Ag2O, thin (111)-oriented layer, thickness ≈ 8 Å / DFT-LDA / E_vac − E_CBM: 4.79 eV
ScAl3N4 in Pm-3m / PET-MAD-S 1.6 (machine-learned potential) / elastic Debye temperature θD: 1100 K
Sn2AsPCl2 in Pm, two-dimensional crystal, 3 layers thick / r2SCAN+D3(BJ) / average nearest-neighbour interatomic distance: 2.406 Å / thickness t measured between outermost atomic centres: 16.58 Å / average interlayer spacing: 6.524 Å
WSiC2 in P63mc / PET-OMat-S (machine-learned potential) / K0: 218 GPa
W2MoS3O6 in Cmmm / DFT (PBE) / density of states N(E) averaged over approximately EF ± 0.4 eV: 0.351 states/eV per atom
W7Mo in Pm-3 / DFT (PBEsol) / length of lattice vector a: 5.032 Å
Ni3Al5 in P4/mmm / DFT (PBEsol) / elastic stiffness coefficient c33: 156.7 GPa / elastic stiffness coefficient c44: 82.77 GPa / isotropic Poisson ratio (VRH): 0.331
YFe2Si2 in I4/mmm, point defect In_Si, on 1 of 10 sublattice sites / DFT (PBEsol) / density of states N(E) averaged over approximately EF ± 0.4 eV: 0.882 states/eV per atom / near-EF spin polarization: -26.34 % / cell spin magnetic moment: 3.715 μ_B / largest local magnetic moment (spin contribution): 0.681 μ_B
dhcp Al in P63/mmc, neutral N interstitial, 48-atom cell, from the pure elements / DFT (PBE) (remark: doubtful) / formation enthalpy: -0.74 eV
t-ZrO2(100), slab thickness = 10.8 Å / DFT (PBE) / E_vac − E_CBM: 2.27 eV; vs lab value: ZrO2 (phase not stated): electron affinity 2.4 eV
Te2GeO6(010) in P2_1/c, slab thickness = 10.3 Å / DFT (PBEsol) / E_vac − E_CBM: 4.34 eV
GeSe2 in Fdd2 / DFT-LDA / calculated band-gap energy: 1.29 eV; vs lab value: GeSe2 (amorphous): optical gap 2.2 eV (optical absorption)